Calculations on WMoTa2CN (space group Pm, No. 6) ((1,1) superlattice) with r2SCAN yield an average distance from W to its 3 nearest neighbors of 2.150 Å and an average distance from Mo to its 3 nearest neighbors of 2.166 Å.